At the r2SCAN+rVV10//rev-vdW-DF2 level, CH2 on Rh(111) with 3.0 preadsorbed PF3 per nm² (in-plane cell area 1.01 nm²) (remark: the same calculation in rev-vdW-DF2 missed its lab check on clean surfaces; the slab's lower magnetic state isn't used) shows a ΔE_form (ref. CH4(g) and H2(g)) of 0.63 eV and a ΔE_ads relative to the clean surface (positive = weaker adsorption) of 0.02 eV.

At the optB88-vdW//rev-vdW-DF2 level, Al(acac)Cl adsorbed on Al-terminated NiAl(100) (acac: acetylacetonate) (remark: the same calculation in rev-vdW-DF2 missed its lab check) shows an energy of formation from Al(s), CH4(g), H2O(g), HCl(g) and H2(g) of -1.17 eV.

At the r2SCAN+rVV10//rev-vdW-DF2 level, SiH2Cl adsorbed on the N(CH3)2-precovered Si-terminated NbSi2(10-12) surface (3.9 N(CH3)2/nm²) (in-plane cell area 1.53 nm²) (remark: the same calculation in rev-vdW-DF2 missed its lab check on clean surfaces) shows a formation energy relative to SiH4(g), HCl(g) and H2(g) of -1.59 eV and a ΔE_ads relative to the clean surface (positive = weaker adsorption) of 0.26 eV.

According to DFT (r2SCAN), a Ge monovacancy near the interface between Al2O3 and Ge(001) (interface 1, Al2O3 against the upper (001) face of Ge, 4.7 Å into the Ge, site bonded to 4 Ge, Fermi level set to the Ge valence-band maximum, relative to Ge) (remark: one site in one model; includes a wider rearrangement of the stack; not converged with the cell's size; not checked against measurements) has a defect formation energy E_f for q = -4 of 3.32 eV.

According to HISS, hafnium substituting for zinc near the interface of amorphous HfO2 on amorphous InGaZn4O7 (2.1 Å into the amorphous InGaZn4O7 from interface 1, at a site bonded to 4 O, Fermi level at the VBM of amorphous InGaZn4O7, against hcp Hf and hcp Zn) (remark: one site in one model; not converged with the cell's size; a hybrid's energy for a metal is a doubtful reference; not checked against measurements) has a defect formation energy E_f for q = +2 of -12.13 eV.

At the HISS level, the O interstitial at the SiO2/Si0.75Ge0.25(110) interface (Si0.75Ge0.25 strained to Si) (0.3 Å into the Si0.75Ge0.25 from interface 1, bonded to 2 Si at charge 0, bonded to 2 Si at charge -2, Fermi level at the VBM of Si0.75Ge0.25, against O2 molecules) (remark: one site in one model; its rebonding leaves an atom further out short of a bond; not checked against measurements) shows a defect formation energy E_f for q = -1 of 0.36 eV.

According to RPBE//rev-vdW-DF2, CCCCC adsorbed on Al/Cu-terminated η2-CuAl(001) (axes b < c < a) (remark: the same calculation in rev-vdW-DF2 missed its lab check) has a ΔE_form (ref. CH4(g) and H2(g)) of 10.55 eV.

According to RPBE//rev-vdW-DF2, MeCp adsorbed on Ir(100) (remark: the same calculation in rev-vdW-DF2 missed its lab check) has a ΔE_form (ref. CH4(g) and H2(g)) of 5.59 eV.

At the HSE06 (relaxed in HSE06) level, substitutional F at the O site in a-InGaZnO with In:Ga:Zn = 1:2:1 (in place of O that was bonded to Ga at 1.95 and 1.98 Å, Zn at 2.03 Å and In at 2.16 Å, Fermi energy at the conduction band edge, with respect to ½F2 and ½O2) (remark: a learned potential made the glass; not checked against measurements; one site in one model) shows an E^f (q = +1) of -0.94 eV.

At the DD-PBE0 level, missing oxygen atom in amorphous In-La oxide with an In-to-La atomic ratio of 5:1 (mean over sites, Fermi level at the conduction band minimum, against ½O2) (remark: a learned potential made the glass; not checked against measurements; some of its traps are shallow in r2SCAN, and may ionise in a larger cell; at some sites another trap is over 1 eV lower) shows an E^f (q = 0) of 3.70 eV.

At the RPBE//rev-vdW-DF2 level, SiH2CH3 adsorbed on the PF3-precovered Si-terminated NiSi2(111) surface (1.7 PF3/nm²) (in-plane cell area 1.15 nm²) (remark: the same calculation in rev-vdW-DF2 missed its lab check on clean surfaces; an adsorbed state may be short-lived) shows a formation energy relative to CH4(g), SiH4(g) and H2(g) of -0.01 eV and a ΔE_ads relative to the clean surface (positive = weaker adsorption) of -0.08 eV.

According to optB88-vdW//rev-vdW-DF2, Al(N(CH3)2)(iPr-amd) adsorbed on Al/Cu-terminated θ-CuAl2(101) (iPr-amd: N,N'-diisopropylacetamidinate) (remark: the same calculation in rev-vdW-DF2 missed its lab check) has a ΔEf [Al(s), CH4(g), NH3(g), H2(g) reference] of 4.92 eV.

According to optB88-vdW//rev-vdW-DF2, cyclo[C(CHCH2)CHCHCHCH] adsorbed on Ru/Si-terminated CsCl-type RuSi(110) precovered with 14.4 Si per nm² (0.97 nm² cell) (remark: the same calculation in rev-vdW-DF2 missed its lab check on clean surfaces; the surface itself rearranges; the layer rearranges into a higher form than its reference, and a lower one may exist) has a ΔE_form (ref. CH4(g) and H2(g)) of 7.04 eV and a ΔE_ads relative to the clean surface (positive = weaker adsorption) of 0.05 eV.

At the optB88-vdW//rev-vdW-DF2 level, atomic H adsorbed on Al/Rh-terminated RhAl(110) precovered with 3.0 AlCl per nm² (1.01 nm² cell) (remark: the same calculation in rev-vdW-DF2 missed its lab check on clean surfaces; the search may have missed a lower arrangement of the layer) shows a ΔE_form, H2(g) reference of -0.36 eV and a ΔE_ads relative to the clean surface (positive = weaker adsorption) of 0.07 eV.

At the r2SCAN+rVV10//rev-vdW-DF2 level, Ti(cyclo[CCHCHCHCHCH]) adsorbed on Si/Ti-terminated C54-TiSi2(131) (axes a < b < c) (remark: the same calculation in rev-vdW-DF2 missed its lab check) shows a formation energy referenced to solid Ti and gas-phase CH4 and H2 of 5.54 eV.

At the hybrid DFT (HSE06) level, H_i near the SiO2/Si(001) interface in model 2 (1.2 Å into the Si from interface 1, bonded to 2 Si at charge +1, bonded to 1 O at charge -1, Fermi level at the VBM of Si, against H2 molecules) (remark: one site in one model; the H stays a proton, with its electrons on the stack's own atoms; not checked against measurements) shows a defect formation energy E_f for q = -1 of 1.65 eV.